Calculations on a surface Hf atom (bonded to 4 O and 2 F, and to N of the adsorbate; 1.0 Å below the adsorbate-free surface's top heavy atom) beside intact adsorbed N2H4 on fluorinated monoclinic HfO2(001), with 7.6 bridging F per nm² (coverage 0.95 per nm²) with r²SCAN ΔSCF on r²SCAN+rVV10 geometries (remark: its lab check passed, but had no case like this; one of several forms of this termination; the surface is metastable, as it has a lower form; less sure for a transition metal in a compound) yield a core-level Hf 4f7/2 binding-energy shift (relative to the substrate's own line) of 0.12 eV, an initial-state part of the Hf 4f7/2 shift (relative to the substrate's own line) of -0.17 eV and a final-state (screening) part of the Hf 4f7/2 shift (relative to the substrate's own line) of 0.29 eV.